According to PBE0-D3(BJ)//ωB97X-D3(BJ), an intermediate of the gas-phase ligand exchange ScBr3 + TiCl4 → ScBr2Cl + TiBrCl3 (singlet, with both the old and the new bonds) (remark: not checked against measurements) has a ΔH(298 K) relative to separated reactants of -78.6 kJ mol⁻¹. According to HSE, oxygen interstitial near the heterointerface of an amorphous HfO₂ film on amorphous In₂O₃ (1.4 Å from interface 1 in a-In₂O₃, coordinated by 2 In and 1 O in the +2 charge state and by 4 In in the -2 charge state) (remark: one site in one model; includes a wider rearrangement of the stack; the defect moves or rebonds away from this site; not converged with the cell's size; its depth differs with its charge; this method missed its lab check) has an effective U for charge state +1 of -0.76 eV. At the rev-vdW-DF2 level, H2 adsorbed on Si-terminated Mo3Si(110) precovered with 8.9 Si per nm² (1.35 nm² cell) (remark: this method missed its lab check on clean surfaces) shows an E_ads (negative if bound) of -0.07 eV. According to r²SCAN+rVV10, the band of the bend of OH bonded to Hf and Si (one mode per cell) at the reacting site before the step O-Hf(OMe)3* + H2O → O-Hf(OH)(OMe)2* + MeOH (earlier: Hf(OMe)4 monomer binds at O-H and loses OMe as MeOH) on α-cristobalite SiO2(101) with 4.9 single silanols per nm² (1.6 nm² cell) (remark: not checked against measurements) has an out-of-plane IR intensity per cell of 58 km/mol. According to r²SCAN, a Mo atom (bonded to 1 F at 2.14 Å, 1 O at 2.22 Å and 8 Mo at 2.65 to 3.17 Å; bonded to the added F; in the electrode's outer plane) at interstitial F (1.7 Å into the amorphous SiO2 from the electrode's outer plane) in a stack of amorphous SiO₂ capacitor with Mo(110) electrodes and 1.8 excess O atoms per nm² (remark: one small model of the interface; the stack has a lower, rebuilt form) has a Bader charge on Mo in the ground state of 0.47 e. According to LC-ωPBE-D3(BJ)/SMD//B3LYP-D4, the NH₃-assisted hydrolysis of the Si–H bond in SiH₃-H in aqueous solution (1 M etchant, 3 more waters treated explicitly, associative channel) (remark: this method missed its lab check; no saddle was found, so a constrained structure stands in for it) has a G(TS2) − G(separated reactants) for the Si–H bond-breaking step at 25 °C of 94.3 kJ mol⁻¹. At the rev-vdW-DF2 level, the reaction Ru(PhEt)(chd)* → Ru(cyclo[CH2CHCHCHCHCH])(PhEt)* + H* on Ru(0001) precovered with 7.5 CO per nm² (1.59 nm² cell, PhEt: ethylbenzene, chd: 1,3-cyclohexadiene) (remark: this method missed its lab check on clean surfaces' barriers; any barrier to entering the layer is left out) shows a transition-state energy referenced to the vapor-phase reactant of -1.31 eV. According to GGA-PBEsol, Zr_B in c-BN (zero net charge, N↑ − N↓ = 1) (remark: from a small supercell, whose images affect the defect strongly) has a separation between the zirconium atom and each of its 2 nearest nitrogen atoms of 1.89 angstrom and a d(Zr–N) for the 3rd–4th nearest N atoms of 1.97 angstrom. According to r²SCAN ΔSCF on r²SCAN+rVV10 geometries, an O atom (bonded to C) of intact adsorbed CO on monoclinic HfO₂(001) after amination, with bridge-bonded NH₂ at 3.8 nm⁻² and bridge-bonded OH at 3.8 nm⁻² (coverage = 0.95/nm2) (remark: not checked against measurements; the surface is metastable, as it has a lower form) has an O 1s BE shift, initial-state part (reference: O bonded to C in gas-phase CO) of 0.25 eV. At the r²SCAN+rVV10 level, an N atom (bonded to H, C and Si) of intact adsorbed SiH2(NHtBu)2 on unpassivated silicon (100) in the p(2×2) tilted-dimer structure (coverage = 0.42/nm2) (remark: at best metastable, as a reacted form is lower) shows a N–H bond length of 1.02 angstrom, a N–C bond length of 1.48 angstrom, a N–Si bond length of 1.69 angstrom and a vertical distance above the highest heavy atom of the adsorbate-free surface of 1.9 angstrom. According to transition-state theory with Eckart tunneling on ωB97M-V//ωB97X-D3(BJ), the gas-phase protolysis SiCl(CH3)3 + CH3C(O)OH → Si(CH3)3(OC(CH3)(O)) + HCl (remark: this method missed its lab check on rates) has a log10 of the high-pressure-limit rate constant (cm³ molecule⁻¹ s⁻¹) at 100 °C of -27.9, a log10 of the high-pressure-limit rate constant (cm³ molecule⁻¹ s⁻¹) at 200 °C of -25.2, a log10 of the high-pressure-limit rate constant (cm³ molecule⁻¹ s⁻¹) at 300 °C of -23.5 and a log10 of the high-pressure-limit rate constant (cm³ molecule⁻¹ s⁻¹) at 400 °C of -22.3. According to G0W0@ωB97X-D3(BJ)//ωB97X-D3(BJ), gaseous FeBr2(CO)4 (name: dibromotetracarbonyliron) (remark: not checked against measurements) has a negative of the energy of occupied level 1 relative to vacuum, counted from the highest, degenerate levels grouped of 9.2 eV, a negative of the energy of occupied level 2 relative to vacuum, counted from the highest, degenerate levels grouped of 9.9 eV, a negative of the energy of occupied level 3 relative to vacuum, counted from the highest, degenerate levels grouped of 10.6 eV, a negative of the energy of occupied level 4 relative to vacuum, counted from the highest, degenerate levels grouped of 10.8 eV, a negative of the energy of occupied level 5 relative to vacuum, counted from the highest, degenerate levels grouped of 11.0 eV and a negative of the energy of occupied level 6 relative to vacuum, counted from the highest, degenerate levels grouped of 11.4 eV.